According to HSE06 on r2SCAN geometries, an O atom (bonded to 1 In and 2 Ga; to 2 In and 1 Ga without the defect; 3.74 Å from the defect) at interstitial H (charge +1; as a hydroxyl; nearest metals Ga at 2.2 Å, Zn at 2.3 Å, Zn at 2.4 Å, In at 3.1 Å and Ga at 3.1 Å) in low-density a-InGaZnO4 (ρ = 4.75 g/cm³) (remark: such values missed their lab check; a learned potential made the glass; includes a lasting rearrangement of the glass) has a ¹⁷O NMR quadrupolar coupling parameter C_Q of 5.68 MHz.
According to HSE06, H_i point defect near the interface of a-HfO2 on a-In3GaZn2O8 (0.8 Å into the amorphous In3GaZn2O8 from interface 2, bonded to 1 O at charge +1, bonded to 1 In at charge -1) (remark: one site in one model) has a M_tot (spin) for charge state -1 of 0.00 μ_B, a shortest bond length of the H atom, to In, charge state -1 of 1.788 Å and an IAO partial charge on H (charge state -1) of -0.24 e.
At the r2SCAN+rVV10 level, a gain peak (mostly the symmetric C-H stretch of CH3 bonded to O) in the infrared difference spectrum (after less before, reacting groups only, field normal to the surface, 20 cm-1 line width) of the step O-H* + Si(nPr)(OMe)3 → O-Si(nPr)(OMe)2* + MeOH on amorphous SiO2 with a surface OH density of 4.1 nm⁻² (1.5 nm² cell) (remark: not checked against measurements; one small patch, and a learned potential made the glass; the product may have lower forms) shows an IR intensity gained per cell (single-line equivalent at equal height) of 45 km/mol.
At the transition-state theory on HSE06-D3(BJ)//r2SCAN+rVV10 level, the reaction O-H* + HfCp2Me2 → O-Hf(C5H5)2Me* + CH4 (HfCp2Me2 = bis(cyclopentadienyl)dimethylhafnium) at a full inhibitor layer of bis(dimethylamino)dimethylsilane (bound by SiMe2(NMe2)2 + H* → SiC4H12N* + C2H7N; 1.7 per nm²), less one molecule per cell, on a-HfO2 (6.7 OH/nm²) (1.19 nm² cell, gas at 10 Pa) (remark: not checked against measurements; one patch of a glass that a learned potential made; with estimated vibrations) shows a log10 of the site-normalised net rate (s⁻¹) at 150 °C, parallel reactions not considered of -2.7, a log10 of the site-normalised net rate (s⁻¹) at 250 °C, parallel reactions not considered of -1.0 and a log10 of the site-normalised net rate (s⁻¹) at 350 °C, parallel reactions not considered of -1.3.